Simulation summary

BN, atomically thin sheet, -1.2% uniaxial strain along the shortest lattice vector by DFT (LDA) → valence band maximum below the vacuum level 6.07 eV
WSTe, atomically thin sheet by r²SCAN+rVV10 (remark: doubtful) → valence band maximum below the vacuum level 4.46 eV
SnGeBi4Te8, sheet, +2% uniaxial strain along a shortest lattice vector by rSCAN → valence band maximum below the vacuum level 5.16 eV
ordered In0.5Ga0.5Se0.5Te0.5, atomically thin sheet by DFT-r2SCAN (remark: doubtful) → valence band maximum below the vacuum level 5.65 eV
Sc2Se2Te, atomically thin sheet by HSEsol → valence band maximum below the vacuum level 6.20 eV
GaNbO2Se2, sheet by HSE06@PBE (remark: doubtful) → valence band maximum below the vacuum level 6.04 eV
InBCO, atomically thin sheet by DFT-HSE06 (remark: doubtful) → valence band maximum below the vacuum level 8.19 eV
MoSe2, atomically thin sheet by DFT-PBE → valence band maximum below the vacuum level 5.32 eV
ordered In0.5Ga0.5Se, atomically thin sheet, uniaxial strain of -1.6% in the sheet plane, transverse to the shortest primitive vector by DFT-PBE (remark: doubtful) → valence band maximum below the vacuum level 5.86 eV
SnSe2, atomically thin sheet by DFT-HSE06 → valence band maximum below the vacuum level 6.49 eV
BiSbSe3, sheet, -2% uniaxial strain along a shortest lattice vector by r²SCAN+D3(BJ) (remark: doubtful) → valence band maximum below the vacuum level 5.83 eV
WSSe, sheet by DFT-r2SCAN (remark: doubtful) → valence band maximum below the vacuum level 5.25 eV